{"compound": "tetragonal Mo8C3P", "space_group": "P422", "method": "AM05", "remark": "doubtful: it includes the strain energy of another functional's geometry", "alloy formation enthalpy from the I4/mcm parent compounds Mo2P and Mo2C [meV per atom]": 53.58}